## Co2Ge3O8 in C2/m
r2SCAN+U results
heat of formation: -1.70 eV per atom